zinc-blende silicon carbide, Na substituting for C (Na$_\text{C}$), charge state +3, off-center Na, free-carrier scattering neglected, defect concentration 1×10²⁰ cm⁻³ | r2SCAN + T-matrix and Boltzmann transport (remark: this method missed its lab check on dopants that give free carriers; the defect's scattering is probably a little low; rough, as an atom is too loosely held to be harmonic) | relative reduction in κ$_{ph}$ (300 K): 74 % | extra thermal resistivity at T = 300 K: 5.6 m K/kW